{"formula": "Zr₄PSe₅", "sg": "C2/m, monoclinic", "case": "P–Se antisite pair, charge: 0", "xc": "r²SCAN", "total energy change on exchanging the positions of two nearby atoms [eV]": 1.15}
{"formula": "Cu3(AsO4)2", "sg": "P-1", "case": "As and Cu on each other's sites, charge: 0", "xc": "r²SCAN", "total energy change on exchanging the positions of two nearby atoms [eV]": 3.76}
{"formula": "Ni31Si12", "sg": "P321", "case": "Ni and Si on each other's sites, charge: 0", "xc": "r²SCAN", "total energy change on exchanging the positions of two nearby atoms [eV]": 1.50}
{"formula": "IrPdTeO₆", "sg": "P3̄1c, trigonal", "case": "Ir–Te antisite pair, charge: 0", "xc": "r²SCAN", "total energy change on exchanging the positions of two nearby atoms [eV]": 0.75}